harmonic transition-state theory on optB88-vdW//rev-vdW-DF2 run on reaction Hdmap* → dmap* + H* on Al/Cu-terminated θ-CuAl2(101), Hdmap: 1-dimethylamino-2-propanol, dmap: 1-dimethylamino-2-propoxide (remark: the same calculation in rev-vdW-DF2 missed its lab check on barriers) finished: log10 kf(200 °C) in s⁻¹ = 11.4, log10 kf(300 °C) in s⁻¹ = 11.7, log10 kf(400 °C) in s⁻¹ = 11.9, log10 of the reverse rate constant in s⁻¹ at 300 °C, per site at unit coverages = 2.1, common logarithm of the reaction probability per molecule striking the surface from the gas at 300 °C = 0.0
harmonic transition-state theory on RPBE//rev-vdW-DF2 run on reaction Ru(PhEt)(chd)* → Ru(cyclo[CH2CHCHCHCHCH])(PhEt)* + H* on Ru(0001) precovered with 7.5 CO per nm², 1.59 nm² cell, PhEt: ethylbenzene, chd: 1,3-cyclohexadiene (remark: may be too fast, as any rise to the separated fragments isn't counted; the reactant is unbound in this method, so this means little) finished: log10 kf(200 °C) in s⁻¹ = 13.0, log10 kf(300 °C) in s⁻¹ = 13.1, log10 kf(400 °C) in s⁻¹ = 13.1
harmonic transition-state theory on RPBE//rev-vdW-DF2 run on reaction Ni(iPr-dad)* → Ni(CH3CH(CH3)NCHCHNC(CH3)CH3)* + H* on Al-terminated Ni2Al3(10-11), iPr-dad: 1,4-diisopropyl-1,4-diazabutadiene finished: log10 kf(200 °C) in s⁻¹ = 4.7, log10 kf(300 °C) in s⁻¹ = 6.2, log10 kf(400 °C) in s⁻¹ = 7.2, log10 of the reverse rate constant in s⁻¹ at 300 °C, per site at unit coverages = 8.6
harmonic transition-state theory on optB88-vdW//rev-vdW-DF2 run on reaction Rh(hfac)(CO)2* → Rh(CO)2* + hfac* on Rh(111) precovered with 2.5 I per nm², 1.57 nm² cell, hfac: hexafluoroacetylacetonate (remark: the same calculation in rev-vdW-DF2 missed its lab check on clean surfaces' barriers; the barrier may be too high, as the path starts above the reactants' lowest state) finished: log10 kf(200 °C) in s⁻¹ = 2.9, log10 kf(300 °C) in s⁻¹ = 4.8, log10 kf(400 °C) in s⁻¹ = 6.2, log10 γ (reaction probability per gas-phase collision with the surface, no blocking by the layer, 300 °C) = 0.0
harmonic transition-state theory on optB88-vdW//rev-vdW-DF2 run on MoCl4(a) + H(a) → MoCl3(a) + HCl(a) on Mo5Si3(110) (Si-terminated) (remark: the same calculation in rev-vdW-DF2 missed its lab check on barriers; a bond is so stretched that an adsorbate may be little more than its pieces; the barrier may be far too high, as the path may not begin at the reactant's lowest pose; the path may not begin at the reactant's pose; only an estimate, as no saddle converged; further bonds break past the saddle) finished: log10(kf/s⁻¹) at 200 °C, per site at unit coverages = -7.5, log10(kf/s⁻¹) at 300 °C, per site at unit coverages = -3.8, log10(kf/s⁻¹) at 400 °C, per site at unit coverages = -1.1
harmonic transition-state theory on r²SCAN+rVV10//rev-vdW-DF2 run on splitting of HfH(NH2)Cl2* into HfHCl2* + NH2* on the mixed hafnium/nitrogen-terminated HfN(100) surface (remark: the same calculation in rev-vdW-DF2 missed its lab check on barriers) finished: log10 kf(200 °C) in s⁻¹ = -4.3, log10 kf(300 °C) in s⁻¹ = -1.3, log10 kf(400 °C) in s⁻¹ = 0.8, log10 of the reverse rate constant in s⁻¹ at 300 °C, per site at unit coverages = 9.2
harmonic transition-state theory on optB88-vdW//rev-vdW-DF2 run on cleavage of AlFI3* into AlFI2* + I* on a D0₂₃ ZrAl3(110) slab terminated by Al (remark: the same calculation in rev-vdW-DF2 missed its lab check on barriers) finished: log10 kf(200 °C) in s⁻¹ = 8.0, log10 kf(300 °C) in s⁻¹ = 8.8, log10 kf(400 °C) in s⁻¹ = 9.4, log10 of the reverse rate constant in s⁻¹ at 300 °C, per site at unit coverages = -0.9
harmonic transition-state theory on RPBE//rev-vdW-DF2 run on CH2CHCH2* → CH2CHCH* + H* on Co/Si-terminated CoSi2(110) finished: log10 kf(200 °C) in s⁻¹ = 5.6, log10 kf(300 °C) in s⁻¹ = 6.8, log10 kf(400 °C) in s⁻¹ = 7.7, log10 of the reverse rate constant in s⁻¹ at 300 °C, per site at unit coverages = 5.6
harmonic transition-state theory on optB88-vdW//rev-vdW-DF2 run on the reaction AlCl3* → AlCl2* + Cl* on Al/Ni-terminated NiAl(110) precovered with 1.2 iPr-dad per nm², 1.64 nm² cell, iPr-dad: 1,4-diisopropyl-1,4-diazabutadiene (remark: the same calculation in rev-vdW-DF2 missed its lab check on clean surfaces' barriers; may be too fast, as any rise to the separated fragments isn't counted) finished: log10 kf(200 °C) in s⁻¹ = 9.5, log10 kf(300 °C) in s⁻¹ = 10.1, log10 kf(400 °C) in s⁻¹ = 10.5, log10 γ (reaction probability per gas-phase collision with the surface, no blocking by the layer, 300 °C) = 0.0
harmonic transition-state theory on optB88-vdW//rev-vdW-DF2 run on MoF6* + Si* → MoF5* + SiF* step on Mo/Si-terminated MoSi2(110) (tetragonal phase) (remark: the same calculation in rev-vdW-DF2 missed its lab check on barriers; a lower path, on which other bonds change too, may exist; the barrier may be too low, as DFT didn't follow the whole path) finished: log10(kf/s⁻¹) at 200 °C, per site at unit coverages = 5.4, log10(kf/s⁻¹) at 300 °C, per site at unit coverages = 6.8, log10(kf/s⁻¹) at 400 °C, per site at unit coverages = 7.7, log10 of the reverse rate constant in s⁻¹ at 300 °C, per site at unit coverages = -7.9
harmonic transition-state theory on optB88-vdW//rev-vdW-DF2 run on reaction Ta(N(CH3)2)5(NH2)* + H* → Ta(N(CH3)2)4(NH2)* + HN(CH3)2* on N-terminated ε-TaN(10-11) (remark: the same calculation in rev-vdW-DF2 missed its lab check on barriers; only an estimate, as no saddle converged) finished: log10(kf/s⁻¹) at 200 °C, per site at unit coverages = 9.8, log10(kf/s⁻¹) at 300 °C, per site at unit coverages = 10.6, log10(kf/s⁻¹) at 400 °C, per site at unit coverages = 11.2, log10 of the reverse rate constant in s⁻¹ at 300 °C, per site at unit coverages = -5.1
harmonic transition-state theory on r²SCAN+rVV10//rev-vdW-DF2 run on reaction Mo((CH3)3CN)2Cl* + Al(CH3)3Cl* → Mo((CH3)3CN)2(CH3)Cl* + Al(CH3)2Cl* on Mo(110) (remark: the same calculation in rev-vdW-DF2 missed its lab check on barriers; a pose with a barely broken bond is lower; the path may rise further; a lower minimum lies just before the saddle; only an estimate, as no saddle converged; further bonds break past the saddle) finished: log10(kf/s⁻¹) at 200 °C, per site at unit coverages = 6.5, log10(kf/s⁻¹) at 300 °C, per site at unit coverages = 7.2, log10(kf/s⁻¹) at 400 °C, per site at unit coverages = 7.6
harmonic transition-state theory on rev-vdW-DF2 run on dissociation of surface-bound SiHOC(CH3)(CHC(CH3)(O)) into surface-bound acetylacetonate (acac) and SiH on Sc/Si-terminated ScSi(010) (axes c < a < b), acac: acetylacetonate (remark: this method missed its lab check on barriers) finished: log10 kf(200 °C) in s⁻¹ = 9.5, log10 kf(300 °C) in s⁻¹ = 10.1, log10 kf(400 °C) in s⁻¹ = 10.6, log10 of the reverse rate constant in s⁻¹ at 300 °C, per site at unit coverages = 3.3
harmonic transition-state theory on rev-vdW-DF2 run on CH3N(C)CH2CNCH(ads) → CH3N(C)CH2CNC(ads) + H(ads) on the Co(0001) surface (remark: this method missed its lab check on barriers) finished: log10 kf(200 °C) in s⁻¹ = 11.3, log10 kf(300 °C) in s⁻¹ = 11.7, log10 kf(400 °C) in s⁻¹ = 12.0, log10 of the reverse rate constant in s⁻¹ at 300 °C, per site at unit coverages = 8.8
harmonic transition-state theory on optB88-vdW//rev-vdW-DF2 run on SiH3CH3* → SiH2CH3* + H* step on Co/Si-terminated CoSi(100) carrying 2.6 preadsorbed acetylacetonate (acac) ligands per nm², 1.56 nm² cell, acac: acetylacetonate (remark: the same calculation in rev-vdW-DF2 missed its lab check on clean surfaces' barriers) finished: log10 kf(200 °C) in s⁻¹ = 7.4, log10 kf(300 °C) in s⁻¹ = 8.0, log10 kf(400 °C) in s⁻¹ = 8.4
harmonic transition-state theory on RPBE//rev-vdW-DF2 run on the reaction Pt(CH2CHCH2)2* → Pt(CH2CHCH2)(CH2CHCH)* + H* on Si-terminated PtSi(011) (axes b < a < c) precovered with 15.8 Si per nm², 1.58 nm² cell (remark: the surface itself rearranges; the layer rearranges into a higher form than its reference, and a lower one may exist; the search may have missed a lower arrangement of the layer; may be too fast, as any rise to the separated fragments isn't counted) finished: log10 kf(200 °C) in s⁻¹ = -2.3, log10 kf(300 °C) in s⁻¹ = 0.3, log10 kf(400 °C) in s⁻¹ = 2.2, common logarithm of the reaction probability per molecule striking the surface from the gas at 300 °C = -3.3
harmonic transition-state theory on r²SCAN+rVV10//rev-vdW-DF2 run on decomposition step of surface-bound cyclic CH(O)CHCHCHCHCH to cyclic CCHCH(O)CHCHCH plus adsorbed H on W(110) (remark: the same calculation in rev-vdW-DF2 missed its lab check on barriers) finished: log10 kf(200 °C) in s⁻¹ = 7.7, log10 kf(300 °C) in s⁻¹ = 8.6, log10 kf(400 °C) in s⁻¹ = 9.3, log10 of the reverse rate constant in s⁻¹ at 300 °C, per site at unit coverages = 2.0
harmonic transition-state theory on rev-vdW-DF2 run on dissociation of adsorbed NH3 into adsorbed NH2 and H on Ir(211) at an EtCp precoverage of 1.6 nm⁻², surface cell area 1.82 nm² (remark: this method missed its lab check on clean surfaces' barriers) finished: log10 kf(200 °C) in s⁻¹ = 5.6, log10 kf(300 °C) in s⁻¹ = 6.9, log10 kf(400 °C) in s⁻¹ = 7.8, log10 of the reverse rate constant in s⁻¹ at 300 °C, per site at unit coverages = -0.1
harmonic transition-state theory on optB88-vdW//rev-vdW-DF2 run on reaction of Al(CH3CH(CH2)CH3)3Cl* with RuCl3* to give Al(CH3CH(CH2)CH3)2Cl* and Ru(CH3CH(CH2)CH3)Cl3* on the Al/Ru-terminated (110) surface of RuAl (remark: the same calculation in rev-vdW-DF2 missed its lab check on barriers) finished: log10(kf/s⁻¹) at 200 °C, per site at unit coverages = 6.0, log10(kf/s⁻¹) at 300 °C, per site at unit coverages = 7.1, log10(kf/s⁻¹) at 400 °C, per site at unit coverages = 7.9, log10 of the reverse rate constant in s⁻¹ at 300 °C, per site at unit coverages = -6.1
harmonic transition-state theory on optB88-vdW//rev-vdW-DF2 run on cyclo[CH(SiI2)CHCHCHCH](ads) → cyclo[CH(SiI)CHCHCHCH](ads) + I(ads) on Si/Ti-terminated TiSi2(131) (C54 structure, axes a < b < c) (remark: the same calculation in rev-vdW-DF2 missed its lab check on barriers) finished: log10 kf(200 °C) in s⁻¹ = 9.5, log10 kf(300 °C) in s⁻¹ = 9.9, log10 kf(400 °C) in s⁻¹ = 10.3, log10 of the reverse rate constant in s⁻¹ at 300 °C, per site at unit coverages = 4.4
harmonic transition-state theory on RPBE//rev-vdW-DF2 run on reaction Ni(dmap)2* → Ni(dmap)* + dmap* on Ni/Si-terminated NiSi(111) precovered with 2.6 N(CH3)2 per nm², 1.54 nm² cell, dmap: 1-dimethylamino-2-propoxide (remark: the layer rearranges into a higher form than its reference, and a lower one may exist; may be too fast, as any rise to the separated fragments isn't counted; the reactant is unbound in this method, so this means little) finished: log10 kf(200 °C) in s⁻¹ = 11.5, log10 kf(300 °C) in s⁻¹ = 11.7, log10 kf(400 °C) in s⁻¹ = 11.8
harmonic transition-state theory on r²SCAN+rVV10//rev-vdW-DF2 run on the reaction SiBr2N(CH3)2* → N(CH3)2* + SiBr2* on Si-terminated HfSi(210) (axes b < c < a) (remark: the same calculation in rev-vdW-DF2 missed its lab check on barriers; a bond is so stretched that an adsorbate may be little more than its pieces; the barrier may be far too high, as the path may not begin at the reactant's lowest pose) finished: log10 kf(200 °C) in s⁻¹ = 1.2, log10 kf(300 °C) in s⁻¹ = 3.3, log10 kf(400 °C) in s⁻¹ = 4.8
harmonic transition-state theory on optB88-vdW//rev-vdW-DF2 run on reaction cyclo[CCCHCHCH]* → CHCHCHCC* on Al/Cu-terminated η2-CuAl(001) (axes b < c < a) (remark: the same calculation in rev-vdW-DF2 missed its lab check on barriers) finished: log10 kf(200 °C) in s⁻¹ = -5.0, log10 kf(300 °C) in s⁻¹ = -1.8, log10 kf(400 °C) in s⁻¹ = 0.5
harmonic transition-state theory on RPBE//rev-vdW-DF2 run on formation of Mo(NH2)I* and HI* from Mo(NH2)I2* and H* on the (001) facet of β-Mo2N terminated by both molybdenum and nitrogen (remark: the program warned about an electronic state; no saddle, and the path may rise further) finished: log10(kf/s⁻¹) at 200 °C, per site at unit coverages = -5.3, log10(kf/s⁻¹) at 300 °C, per site at unit coverages = -2.0, log10(kf/s⁻¹) at 400 °C, per site at unit coverages = 0.3, log10 of the reverse rate constant in s⁻¹ at 300 °C, per site at unit coverages = 11.3